Task: estimate the WC result for Sr2PdPtAs2 (Pc) (remark: doubtful: it includes the strain energy of another functional's geometry).
Answer: mixing enthalpy with respect to I41md SrPtAs and I41md SrPdAs -1.720 meV/atom

Task: estimate the optB88-vdW result for Sr4Pd3PtAs4 (C2) (remark: doubtful: it includes the strain energy of another functional's geometry).
Answer: mixing enthalpy with respect to I41md SrPtAs and I41md SrPdAs -1.266 meV/atom